Calculated properties

compound  system  functional  remark  ¹⁷O quadrupole coupling constant (C_Q) [MHz]
a-InGaZnO4  O atom (bonded to 1 Ga and 3 Zn; 2.78 Å from the defect) at an O vacancy holding one H (charge -1; as H on metal; the missing O was bonded to 3 In and 1 Ga; nearest metals Ga at 1.5 Å, Zn at 1.9 Å, Ga at 2.2 Å, Zn at 3.2 Å and Ga at 3.3 Å)  HSE06 on r²SCAN geometries  such values missed their lab check; a learned potential made the glass; metals trap two of the electrons, and in HSE06 such forms are almost never as stable as charge +1  -3.37